α-AgGaO2 [R-3m] was studied in a fit to the RPA's screening (on r2SCAN's bands), where its inverse range of the screening equals 1.42 Å⁻¹.
ZrSeS [P3m1] was studied in a fit to the RPA's screening (on r2SCAN's bands), where its inverse range of the screening equals 1.29 Å⁻¹.
SnS [P21/m] was studied in a fit to the RPA's screening (on r2SCAN's bands), where its inverse range of the screening equals 1.24 Å⁻¹.
Within a fit to the RPA's screening (on r2SCAN's bands), InTlCl₂ [Pmmn, #59] is found to have an inverse range of the screening of 1.17 Å⁻¹.
Within a fit to the RPA's screening (on r2SCAN's bands), MgB4O7 [R-3] is found to have an inverse range of the screening of 1.49 Å⁻¹.
Within a fit to the RPA's screening (on r2SCAN's bands), BaHgS2 [Pmc21] is found to have an inverse range of the screening of 1.23 Å⁻¹.
Zn₂CaN₂ [P3̄m1, #164] was studied in a fit to the RPA's screening (on r2SCAN's bands), where its inverse range of the screening equals 1.41 Å⁻¹.
Within a fit to the RPA's screening (on r2SCAN's bands), RbHSe [Pmc2₁, #26] is found to have an inverse range of the screening of 1.18 Å⁻¹.
Rb2Ag2SeS [Amm2] was studied in a fit to the RPA's screening (on r2SCAN's bands), where its inverse range of the screening equals 1.20 Å⁻¹.
Within a fit to the RPA's screening (on r2SCAN's bands), CaPb2Cl6 [Immm] is found to have an inverse range of the screening of 1.24 Å⁻¹.
Mg₃AsBr₃ [Pm3̄m, #221] was studied in a fit to the RPA's screening (on r2SCAN's bands), where its inverse range of the screening equals 1.19 Å⁻¹.
Within a fit to the RPA's screening (on r2SCAN's bands), InS₂H [R3m, #160] is found to have an inverse range of the screening of 1.20 Å⁻¹.
Rb₂SeCl₄ [P4/mmm, #123] was studied in a fit to the RPA's screening (on r2SCAN's bands), where its inverse range of the screening equals 1.21 Å⁻¹.
CsNa2PS4 [Pmn21] was studied in a fit to the RPA's screening (on r2SCAN's bands), where its inverse range of the screening equals 1.20 Å⁻¹.
Within a fit to the RPA's screening (on r2SCAN's bands), NaRbTe [P4/nmm, #129] is found to have an inverse range of the screening of 1.07 Å⁻¹.
NaSrP [P-62m] was studied in a fit to the RPA's screening (on r2SCAN's bands), where its inverse range of the screening equals 1.15 Å⁻¹.
TiGeO₄ [I4̄, #82] was studied in a fit to the RPA's screening (on r2SCAN's bands), where its inverse range of the screening equals 1.16 Å⁻¹.
defect chalcopyrite In₂CdTe₄ was studied in a fit to the RPA's screening (on r2SCAN's bands), where its inverse range of the screening equals 1.13 Å⁻¹.
SrO2 [Pnma] was studied in a fit to the RPA's screening (on r2SCAN's bands), where its inverse range of the screening equals 1.41 Å⁻¹.
Within a fit to the RPA's screening (on r2SCAN's bands), InH₆P₃O₆ [R3̄, #148] is found to have an inverse range of the screening of 1.33 Å⁻¹.
AgCsH₂ [P4/mmm, #123] was studied in a fit to the RPA's screening (on r2SCAN's bands), where its inverse range of the screening equals 1.15 Å⁻¹.
Within a fit to the RPA's screening (on r2SCAN's bands), BaMg3S4 [Pm] is found to have an inverse range of the screening of 1.17 Å⁻¹.
Within a fit to the RPA's screening (on r2SCAN's bands), Ag₂LiCs₃Te₃ [P3m1, #156] is found to have an inverse range of the screening of 1.12 Å⁻¹.
Within a fit to the RPA's screening (on r2SCAN's bands), RbCl₃ [R3̄m, #166] is found to have an inverse range of the screening of 1.25 Å⁻¹.
Within a fit to the RPA's screening (on r2SCAN's bands), Mg3ZnO4 [I4/mmm] is found to have an inverse range of the screening of 1.47 Å⁻¹.
Tl₂Rb₃Cl₅ [P4/mmm, #123] was studied in a fit to the RPA's screening (on r2SCAN's bands), where its inverse range of the screening equals 1.25 Å⁻¹.
Within a fit to the RPA's screening (on r2SCAN's bands), Ga₂SrI₄ [C2/m, #12] is found to have an inverse range of the screening of 1.12 Å⁻¹.
Within a fit to the RPA's screening (on r2SCAN's bands), AlKTe₂ [I4/mcm, #140] is found to have an inverse range of the screening of 1.15 Å⁻¹.
Within a fit to the RPA's screening (on r2SCAN's bands), Zn₂P₂Se₆ [R3̄, #148] is found to have an inverse range of the screening of 1.24 Å⁻¹.
Within a fit to the RPA's screening (on r2SCAN's bands), SnHgLi₂Te₄ [I4̄, #82] is found to have an inverse range of the screening of 1.08 Å⁻¹.
CsSb₃O₄I₂ [P1, #1] was studied in a fit to the RPA's screening (on r2SCAN's bands), where its inverse range of the screening equals 1.18 Å⁻¹.
zinc-blende GaSb [F-43m] was studied in a fit to the RPA's screening (on r2SCAN's bands), where its inverse range of the screening equals 1.15 Å⁻¹.